Task: estimate the r²SCAN+rVV10//rev-vdW-DF2 result for the reaction TaCp(CO)4* + H* → Ta(CO)4* + CpH* on N-terminated ε-TaN(10-11) (remark: this method puts whole depositions too far uphill).
Answer: reaction energy (each species adsorbed separately) -1.45 eV

Q: What does RPBE//rev-vdW-DF2 give for CHNCH(ads) → CHNC(ads) + H(ads) on the Pt(111) surface (remark: not checked against measurements)?
A: The reaction energy (each species adsorbed separately) is 0.30 eV.

Task: estimate the rev-vdW-DF2 result for the reaction CH4* → CH3* + H* on Si-terminated tetragonal WSi2(112) precovered with 4.8 CH3 per nm² (A = 1.24 nm²) (remark: not checked against measurements).
Answer: reaction energy (each species adsorbed separately) 0.67 eV

Task: estimate the optB88-vdW//rev-vdW-DF2 result for the elementary step AlH2F* → AlH2* + F* on D0₂₃-type ZrAl3(110) with Al termination (remark: this method puts whole depositions too far uphill).
Answer: reaction energy (each species adsorbed separately) 0.27 eV

Q: What does rev-vdW-DF2 give for the splitting of AlH(CH3)2* into AlH(CH3)* and CH3* on the aluminum-terminated (110) face of Al3Ta already carrying 17.9 adsorbed tantalum atoms per square nanometer (A = 1.4 nm²) (remark: this method puts whole depositions too far uphill; it may split as it lands; an adsorbed state may be short-lived)?
A: The reaction energy (each species adsorbed separately) is -0.60 eV.

Q: What does r²SCAN+rVV10//rev-vdW-DF2 give for the reaction COOH* → CO* + OH* on Si-terminated ZrSi2(021) (axes c < a < b) (remark: not checked against measurements)?
A: The reaction energy (each species adsorbed separately) is -0.71 eV.

Task: estimate the optB88-vdW//rev-vdW-DF2 result for the reaction Ti(N(CH3)2)3(Cp)* + H* → Ti(N(CH3)2)3* + CpH* on N/Ti-terminated TiN(100) (remark: this method puts whole depositions too far uphill).
Answer: reaction energy (each species adsorbed separately) -0.91 eV

Q: What does HSE06-D3(BJ)//r²SCAN+rVV10 give for the reaction SiH2Cl* → SiH2* + Cl* (decomposition of an adsorbed fragment; the group's Cl moves to a surface Si atom that is three or more bonds from its site, and its Si atom bonds to a surface Si atom that is two bonds from its site) at the two atoms of one dimer (Si-SiH2Cl and Si-Cl) on otherwise clean Si(001)-2×1 in which one P atom sits in the nearest like top site that has no bond to the site (surface supercell of 2.36 nm²) (remark: not checked against measurements; a state with two lone dangling bonds may have a lower, spin-polarized form; its electronic state is in doubt; the reference surface relaxed to a lower form)?
A: The reaction energy is -0.47 eV.